Simulation summary

When an Ag atom occupying a Pd lattice site (Ag_Pd) in Pd-Ni compound PdNi3 (space group P4/mmm) (25% Ag) is calculated with DFT-LDA, the density of states within about 0.4 eV of the Fermi level is 1.592 states/eV per atom, the net spin moment of the cell is 8.293 μB and the largest spin moment on one atom is 0.683 μB.
We ran rSCAN on a neutral Ge-on-Si antisite defect (Ge_Si) (next to 4 C) in Si2CGe (space group R3m) (32-atom cell) and found that its density of states within about 0.4 eV of the Fermi level is 0.179 states/eV per atom.
When CaFeOS (space group P63mc) is calculated with r2SCAN+rVV10 (remark: not the ground state), the density of states within about 0.4 eV of the Fermi level is 0.486 states/eV per atom, the spin polarisation near the Fermi level is -99.96 % and the largest spin moment on one atom is 3.111 μB.
We ran GGA-PBE on the lutetium yttrium iridium carbide LuYIr6C4 (space group P6/mmm) and found that its density of states within about 0.4 eV of the Fermi level is 0.477 states/eV per atom.
When La substituting for Th in ThSi2 (space group I41/amd) (10% La) is calculated with r2SCAN meta-GGA, the density of states within about 0.4 eV of the Fermi level is 0.621 states/eV per atom.
We ran r2SCAN+rVV10 on Rh2CoNiTi2Al2 (space group Cmmm) and found that its density of states within about 0.4 eV of the Fermi level is 0.566 states/eV per atom and its spin polarisation near the Fermi level is 23.21 %.
We ran r2SCAN meta-GGA on the titanium molybdenum nitride Ti4MoN5 (space group C2/m) and found that its density of states within about 0.4 eV of the Fermi level is 0.384 states/eV per atom.
When the cadmium nickel oxide CdNi2O4 (space group I41/amd) is calculated with MS2, the density of states within about 0.4 eV of the Fermi level is 0.285 states/eV per atom, the spin polarisation near the Fermi level is 99.87 % and the largest spin moment on one atom is 0.941 μB.
When a Bi atom occupying a Si lattice site (Bi_Si) (site 1 of 2) in iridium platinum silicide IrPtSi2 (space group Pmn21) (1 in 16) is calculated with TPSS, the density of states within about 0.4 eV of the Fermi level is 0.181 states/eV per atom.
We ran AM05 on Al2Ni (space group P-3m1) and found that its density of states within about 0.4 eV of the Fermi level is 0.441 states/eV per atom.
When a neutral H interstitial (H_i) in δ-MoN (space group P63mc) (32-atom cell) is calculated with GGA-PBE, the density of states within about 0.4 eV of the Fermi level is 0.400 states/eV per atom.
We ran GGA-PBEsol on the Nb-Mo compound NbMo (space group Cmm2) and found that its density of states within about 0.4 eV of the Fermi level is 0.713 states/eV per atom.
When an As atom occupying a S lattice site (As_S) (site 3 of 4) in molybdenum rhenium sulfide Mo3ReS8 (space group Pmm2) (6.25% As) is calculated with DFT-LDA (remark: doubtful: the average over energy may be far from the value at the Fermi level itself, and can even change the other way), the density of states within about 0.4 eV of the Fermi level is 0.282 states/eV per atom.
We ran LAK on O substituting for N in TaWN2 (space group P-6m2) (5.56% O) and found that its density of states within about 0.4 eV of the Fermi level is 0.366 states/eV per atom.
We ran DFT-LDA on a neutral Y vacancy defect (v_Y) in yttrium cobalt germanide YCo2Ge2 (space group I4/mmm) (25-atom cell) (remark: doubtful: the average over energy may be far from the value at the Fermi level itself, and can even change the other way) and found that its density of states within about 0.4 eV of the Fermi level is 0.664 states/eV per atom.
When the platinum palladium silicide PtPdSi (space group Amm2) is calculated with GGA-PBEsol, the density of states within about 0.4 eV of the Fermi level is 0.202 states/eV per atom.
We ran r2SCAN meta-GGA on LiGa3 (space group Pm-3m) and found that its density of states within about 0.4 eV of the Fermi level is 0.283 states/eV per atom.
When a neutral Zr-on-Si antisite defect (Zr_Si) in beta-ZrSi (28-atom cell) is calculated with GGA-PBE, the density of states within about 0.4 eV of the Fermi level is 0.458 states/eV per atom.
When a neutral Ag vacancy defect (v_Ag) (next to 8 Ag, 2 In and 2 Sn) in silver indium tin antimonide Ag9InSnSb (space group P4mm) (24-atom cell) is calculated with GGA-PBE, the density of states within about 0.4 eV of the Fermi level is 0.339 states/eV per atom.
We ran r2SCAN meta-GGA on a Ga atom occupying an Al lattice site (Ga_Al) (site 1 of 2) in Ti8Al4CN3 (space group P-3m1) (25% Ga) and found that its density of states within about 0.4 eV of the Fermi level is 0.415 states/eV per atom.
When a neutral Zr vacancy defect (v_Zr) (site 3 of 3) in Zr4CN3 (space group P4/mmm) (under +2.4% of biaxial strain in the (001) plane, 32-atom cell) is calculated with GGA-PBE, the density of states within about 0.4 eV of the Fermi level is 0.263 states/eV per atom.
We ran r2SCAN meta-GGA on a Pt atom occupying a Cu lattice site (Pt_Cu) in θ-Al2Cu (12.5% Pt) and found that its density of states within about 0.4 eV of the Fermi level is 0.337 states/eV per atom.
We ran DFT-LDA on Pd2Se3S (space group P21) (remark: doubtful) and found that its density of states within about 0.4 eV of the Fermi level is 0.294 states/eV per atom.
When NaAlGe (space group P4/nmm) is calculated with r2SCAN meta-GGA, the density of states within about 0.4 eV of the Fermi level is 0.109 states/eV per atom.